compound & space group & system & theory & result \\
\hline
Co₂Mn & P-3m1, no. 164 & +2% strain applied along the [1-100] axis & PBEsol & a 2.455 Å; unit-cell parameter c 5.939 Å; ρ 9.384 g/cm³; avg. NN distance rNN 2.404 Å; shortest Co–neighbor distance in the first coordination shell 2.404 Å; maximum distance from Co to its first-shell neighbors 2.478 Å \\
Nb2P5 & Pnma & +1% biaxial strain in the (001) plane & PBE & maximum distance from Nb to its first-shell neighbors 3.023 Å; εzz (z normal to the (001) plane) -0.469 % \\